Calculated properties

1. tetragonal HgInF (P4/nmm): DFT-r2SCAN Fermi-level density of states 0.097 per eV per atom
2. monoclinic Fr2NaAu2 (C2/c): DFT-r2SCAN Fermi-level density of states 0.38 per eV per atom
3. tetragonal LaY9In2 (P4/mmm): DFT-r2SCAN Fermi-level density of states 0.78 per eV per atom
4. monoclinic Hf2GaSi (P2_1/m): DFT-r2SCAN Fermi-level density of states 0.38 per eV per atom